compound  symmetry  functional  result
LiTl2IrCl6  P-3m1  r²SCAN+rVV10 shifted to the HSE06 gap  ordinary-ray index of refraction at a wavelength of 589 nm 2.11; real part of the refractive index for E ∥ c at 589 nm 2.07
BaAlSi4O3N5  Cmc21  r²SCAN shifted to the HSE06 gap  refractive index n along [100] at λ = 589 nm 1.89; RI at 589 nm (along b) 1.83; real part of the refractive index for E ∥ c at 589 nm 1.85
C7H5NO5  P-1  r²SCAN+rVV10 shifted to the HSE06 gap  RI at 589 nm (vibration direction 48° from b) 1.47; refractive index n at 39° from [100] (λ = 589 nm) 2.04; principal refractive index at 589 nm (axis inclined 4° to c) 2.31
Ca4Bi6O13  Amm2  r²SCAN shifted to the HSE06 gap  refractive index n along [100] at λ = 589 nm 2.43; RI at 589 nm (along b) 2.28; real part of the refractive index for E ∥ c at 589 nm 2.26
KLiPb2Br6  R3  r²SCAN shifted to the HSE06 gap + spin-orbit coupling  ordinary-ray index of refraction at a wavelength of 589 nm 2.24; real part of the refractive index for E ∥ c at 589 nm 2.22
Na2TlInSe4  I-4  r²SCAN+rVV10 shifted to the HSE06 gap  ordinary-ray index of refraction at a wavelength of 589 nm 2.76; real part of the refractive index for E ∥ c at 589 nm 2.71
Na2MgO2  P21/c  r²SCAN shifted to the HSE06 gap  RI at 589 nm (along b) 1.64; principal refractive index at 589 nm (axis inclined 12° to c) 1.65; refractive index n at 17° from [100] (λ = 589 nm) 1.65
LiAgF2  C2/m  r²SCAN shifted to the HSE06 gap  principal refractive index at 589 nm (axis inclined 6° to c) 1.76; n(589 nm) nearly ⊥ bc 1.84; RI at 589 nm (along b) 1.89